DFT results

MnIrCoAl (P4_222, No. 93) | PBEsol | DOS within ~0.4 eV of EF: 0.599 states/eV per atom | spin polarization around the Fermi energy: 70.73 % | Hill shear modulus: 99.30 GPa | isotropic Young's modulus in the Voigt–Reuss–Hill (VRH) scheme: 260.0 GPa | maximum zone-centre vibrational frequency of the computational cell: 384.4 1/cm | maximum local spin moment: 3.090 Bohr magnetons
Pd3Sn7 (Im-3m, No. 229) | PET-OMat-S (machine-learned potential) | polycrystalline longitudinal sound velocity: 3.188 km/s | speed of sound (shear waves, polycrystal): 1.039 km/s | elastic-constant Debye temperature TD: 123.3 K
rock-salt CdTe | SCAN | DOS within ~0.2 eV of EF: 0.438 states/eV per atom | mean Fermi speed: 5.353 10⁵ m/s
Pb2Hg2S3Te (Pmmm, No. 47) | SevenNet-l3i5 (machine-learned potential) | average volume per atom: 26.6 Å³/atom
CsLiHgF6 (P-31m, No. 162) | r2SCAN | theoretical density: 4.624 g/cm3 | average nearest-neighbor distance: 2.207 angstrom | lattice constant a: 5.985 angstrom | lattice constant c: 10.52 angstrom
Hf2V3Rh (R-3m, No. 166) | AM05 | DOS within ~0.2 eV of EF: 0.712 states/eV per atom
RbKTiCl6 (I-4, No. 82) | PET-OMAD-S+D3(BJ) (machine-learned potential) (remark: without LO-TO splitting) | ω_max(Γ): 338 1/cm
Mn3IrRhSe8 (Cm, No. 8), at a pressure of 4 GPa | r2SCAN (remark: not the ground state; doubtful: this method may have relaxed the cell to another structure than the given one) | DOS within ~0.4 eV of EF: 0.297 states/eV per atom | spin polarization around the Fermi energy: 54.38 % | maximum local spin moment: 4.322 Bohr magnetons
Ir2CoCuAl2 (P4mm, No. 99) | PET-OMat-S (machine-learned potential) | average volume per atom: 12.9 Å³/atom
Cu9Se8 (Fm-3m) | PBEsol | theoretical density: 6.419 g/cm3 | average nearest-neighbor distance: 2.367 angstrom | lattice constant a: 10.76 angstrom | mean distance between the Cu site and its first-shell neighbors: 2.525 angstrom
TiRh4Al5 (P4/mmm, No. 123) | PET-OMat-S (machine-learned potential) | average volume per atom: 14.1 Å³/atom
Hg7In (Fm-3m, No. 225) | HSE06 | ν_VRH: 0.384 | polycrystalline longitudinal sound velocity: 1.294 km/s | speed of sound (shear waves, polycrystal): 0.561 km/s | elastic-constant Debye temperature TD: 62.65 K